Fd-3m Si with [Te_Si] = 1.5×10²¹ cm⁻³ (3.12% of lattice sites) (ordered array of charge-neutral dopants, undoped r2SCAN cell parameters, dopant point group -43m) was studied in r²SCAN (remark: not checked against measurements), where its interatomic distance from Te averaged over its first nearest neighbors (1NN) equals 2.652 Å, its displacement Δr of Te relative to the host lattice site equals 0.00 Å and its average nearest-neighbor distance of the replaced atom in the undoped crystal equals 2.357 Å.